Calculated properties

crystal  space group  system  functional  semilocal ionisation energy [eV]  semilocal electron affinity [eV]  measured
orthorhombic molybdic anhydride (MoO₃)  Ama2  (010) surface plane  r²SCAN  8.76  6.94  MoO3 (Pnma): ionisation energy 9.5 eV, electron affinity 6.4 eV
wurtzite BeTe  P63mc  (10-10) surface  r²SCAN  5.33  2.76  -